| compound | case | functional | remark | result |
|---|---|---|---|---|
| amorphous Ga-Zn oxide (Ga:Zn = 2:1) | metal atom (of those within 4 Å) whose 1s level changes most at an O vacancy (charge +2) | LAK on r2SCAN geometries | such values missed their lab check; a learned potential made the glass; some sites include a lasting rearrangement of the glass | gallium-71 quadrupolar coupling magnitude C_Q averaged across 22 sites where the atom is gallium 27.0 MHz; lower end of the range of unsigned ⁷¹Ga quadrupole couplings C_Q at 22 such gallium sites 13.4 MHz; greatest absolute value of e²qQ/h (C_Q) for ⁷¹Ga among 22 such sites occupied by gallium 56.9 MHz; 1σ site-to-site scatter of the unsigned ⁷¹Ga quadrupole coupling C_Q (e²qQ/h) for 22 sites where the atom in question is Ga 10.7 MHz |
| amorphous In-Ga oxide (In:Ga = 3:1) | metal with a share of the trapped electrons at interstitial H (charge -1; with two electrons trapped on metals) | HSE06 on r2SCAN geometries | such values missed their lab check; a learned potential made the glass; some sites may ionize in a larger cell; some sites aren't minima in HSE06; some sites include a lasting rearrangement of the glass; most sites are probably less stable than at charge +1 | gallium-71 quadrupolar coupling magnitude C_Q averaged across 8 sites where the atom is gallium 17.1 MHz; lower end of the range of unsigned ⁷¹Ga quadrupole couplings C_Q at 8 such gallium sites 13.6 MHz; greatest absolute value of e²qQ/h (C_Q) for ⁷¹Ga among 8 such sites occupied by gallium 21.7 MHz; 1σ site-to-site scatter of the unsigned ⁷¹Ga quadrupole coupling C_Q (e²qQ/h) for 8 sites where the atom in question is Ga 3.1 MHz |
| amorphous In-Ga mixed oxide with a molar In-to-Ga ratio of 1:5 | metal with a share of the trapped electrons at an O vacancy holding one H (charge -1; with two electrons trapped on metals) | HSE06 on r2SCAN geometries | such values missed their lab check; a learned potential made the glass; some sites may ionize in a larger cell; some sites aren't minima in HSE06; some sites include a lasting rearrangement of the glass; most sites are probably less stable than at charge +1 | mean ⁷¹Ga quadrupolar coupling strength C_Q (magnitude) over 6 sites bonded to 4 O 18.4 MHz |
| amorphous mixed oxide of indium, gallium and zinc in the atomic proportions 1:3:6 | nearest metal to an H on metal at an O vacancy holding two H (charge 0) | LAK on r2SCAN geometries | such values missed their lab check; a learned potential made the glass; some sites include a lasting rearrangement of the glass | gallium-71 quadrupolar coupling magnitude C_Q averaged across 7 sites where the atom is gallium 18.7 MHz; lower end of the range of unsigned ⁷¹Ga quadrupole couplings C_Q at 7 such gallium sites 8.3 MHz; greatest absolute value of e²qQ/h (C_Q) for ⁷¹Ga among 7 such sites occupied by gallium 30.8 MHz; 1σ site-to-site scatter of the unsigned ⁷¹Ga quadrupole coupling C_Q (e²qQ/h) for 7 sites where the atom in question is Ga 8.2 MHz |
| amorphous In-Ga oxide (In:Ga = 1:2) | nearest metal to an H on metal at an O vacancy holding two H (charge 0) | LAK on r2SCAN geometries | such values missed their lab check; a learned potential made the glass; some sites include a lasting rearrangement of the glass | gallium-71 quadrupolar coupling magnitude C_Q averaged across 15 sites where the atom is gallium 29.0 MHz; lower end of the range of unsigned ⁷¹Ga quadrupole couplings C_Q at 15 such gallium sites 16.1 MHz; greatest absolute value of e²qQ/h (C_Q) for ⁷¹Ga among 15 such sites occupied by gallium 43.0 MHz; 1σ site-to-site scatter of the unsigned ⁷¹Ga quadrupole coupling C_Q (e²qQ/h) for 15 sites where the atom in question is Ga 8.7 MHz; mean absolute ⁷¹Ga quadrupolar coupling constant C_Q for the 6 GaO_3H_1 sites 30.2 MHz; mean absolute ⁷¹Ga quadrupolar coupling constant C_Q for the 9 GaO_4H_1 sites 28.2 MHz |